First-principles data

Cs-Tl-In compound Cs3Tl2In in I4/mmm
functional: PBE
crystallographic density Dx: 4.21 g/cc
formation energy ΔEcp relative to the most competing phases: 58 meV/atom
energy of cohesion: 1.49 eV atom⁻¹
total density of states (TDOS) at EF: 0.05 per eV per atom

Lu2SeF4 in R-3m
functional: r2SCAN
crystallographic density Dx: 8.78 g/cc
formation energy ΔEcp relative to the most competing phases: 63 meV/atom
energy of cohesion: 5.88 eV atom⁻¹

cesium potassium osmium oxide (Cs2KOsO6) in Pmn21
functional: r2SCAN
crystallographic density Dx: 5.25 g/cc
energy of cohesion: 4.18 eV atom⁻¹

C3O2 in Cmc21
functional: r2SCAN+rVV10
crystallographic density Dx: 2.17 g/cc
formation energy ΔEcp relative to the most competing phases: 263 meV/atom
energy of cohesion: 6.33 eV atom⁻¹

RbLuBr4 in P2/c
functional: PBE
crystallographic density Dx: 3.90 g/cc
energy of cohesion: 3.57 eV atom⁻¹

Rb2Al2H3 in C2/m
functional: r2SCAN
crystallographic density Dx: 2.40 g/cc
formation energy ΔEcp relative to the most competing phases: 34 meV/atom
energy of cohesion: 2.42 eV atom⁻¹

potassium silver fluoride (KAgF2) in I41/amd
functional: r2SCAN
crystallographic density Dx: 4.58 g/cc
energy of cohesion: 3.40 eV atom⁻¹

Re-Os-Al compound Re4OsAl3 in P4/mmm
functional: r2SCAN
crystallographic density Dx: 14.99 g/cc
formation energy ΔEcp relative to the most competing phases: 22 meV/atom
energy of cohesion: 6.47 eV atom⁻¹
total density of states (TDOS) at EF: 0.48 per eV per atom